Simulation summary

NiCoSi₂ (Pmc2₁) | PBE (remark: doubtful: it includes the strain energy of another functional's geometry) | ΔEf: -0.5 eV atom⁻¹
Co₄WTi (P6̄m2) | PBE | ΔEf: -0.1 eV atom⁻¹
NbTiSiGe (Cm) | revPBE (remark: doubtful: it includes the strain energy of another functional's geometry) | ΔEf: -0.4 eV atom⁻¹
KNa3Ag8S6 (Cm) | r2SCAN | ΔEf: -0.5 eV atom⁻¹
ordered Sn₀.₅Ge₀.₅Bi₂Se₄ (Cm) | r2SCAN+D3(BJ) | ΔEf: -0.4 eV atom⁻¹
Cu₂AgCo₂ (C2/m) | MACE-MPA-0 (machine-learned potential) | ΔEf: 0.3 eV atom⁻¹
FeCoNa₂F₆ (C2/m) | PBE | ΔEf: -2.2 eV atom⁻¹
Si₂CGe (Pmn2₁) | PBE+D3(BJ) (remark: doubtful: it includes the strain energy of another functional's geometry) | ΔEf: 0.1 eV atom⁻¹
AlAg₂Sc (Fm3̄m) | MACE-MPA-0 (machine-learned potential) | ΔEf: -0.3 eV atom⁻¹
ordered AgBr₀.₅I₀.₅ (R3m) | PBEsol | ΔEf: -0.4 eV atom⁻¹
Au₃K₂ (Immm) | PBE (remark: doubtful: it includes the strain energy of another functional's geometry) | ΔEf: -0.3 eV atom⁻¹
Au3Y3Se5S (R3) | PBE | ΔEf: -1.0 eV atom⁻¹
distrontium copper trioxide (Sr₂CuO₃) (Immm) | SevenNet-l3i5 (machine-learned potential) | ΔEf: -2.1 eV atom⁻¹
beta-tritin tetranitride | PBE | ΔEf: 0.3 eV atom⁻¹
ordered MgS₀.₇₅Se₀.₁₂₅Te₀.₁₂₅ (Cm) | PBE (remark: doubtful: it includes the strain energy of another functional's geometry) | ΔEf: -1.3 eV atom⁻¹
Ni2GaAl2 (P3m1) | LDA | ΔEf: -0.6 eV atom⁻¹